1. gas-phase ligand exchange Sn(CH3)4 + Si(CH3)3(N(CH3)2) → Sn(N(CH3)2)(CH3)3 + Si(CH3)4: r2SCAN-D4//ωB97X-D3(BJ) (remark: not checked against measurements) enthalpic barrier at 298 K from infinitely separated reactants along the singlet reaction path 201.1 kJ/mol